Calculated properties

Calculations on cubic magnesium stannide (at 2 GPa) with CHGNet 0.3.0 (machine-learned potential) yield a lowest optical phonon at the zone centre (negative if imaginary) of 180.5 cm⁻¹.

Calculations on SnGe₂Si₂ (space group R3m) with DFT-r2SCAN yield a formation energy of 0.10 eV per atom.

With GFN1-xTB (tight binding), we obtain for TiO2(B) (space group C2/m) (-1% uniaxial strain along [010]) (remark: doubtful) an electron effective mass of 2.41 electron masses. In experiments on unstrained TiO2 (anatase, I41/amd), the electron mass is 1 m_e (single crystal).

Calculations on Ti2InC (space group P63/mmc) (+1.5% biaxial strain in the (11-20) plane, other dimensions held) with DFT-PBEsol yield a mean distance to the nearest neighbour of 2.348 Å, a shortest distance from C to its first shell of neighbours of 2.115 Å and a longest distance from C to its first shell of neighbours of 2.130 Å.

Calculations on W₂Se₃Te (space group Imm2) (-3.6% (010) biaxial strain) with PET-OMat-S+D3(BJ) (machine-learned potential) yield an energy relative to the unstrained cell of 36.52 meV/atom and a mean in-plane stress, positive in tension of -8.085 GPa.

With PET-OMAD-S (machine-learned potential), we obtain for the Ir-Cu compound Ir₂Cu (space group I4/mcm) (+2% (001) biaxial strain) a volume of 13.7 Å³ per atom.

With DFT (LDA), we obtain for TiSn₂S₃Se₃ (space group P3m1) (remark: doubtful: it includes the strain energy of another functional's geometry) a formation energy of -0.76 eV per atom.

With DFT-PBEsol, we obtain for kesterite Ag₂ZnSiSe₄ an elastic Debye temperature of 208.4 K.